[r2SCAN meta-GGA] calcium tantalum oxide (CaTa2O6) (P-31m), (10-11) slab: surface energy = 0.8 J/m²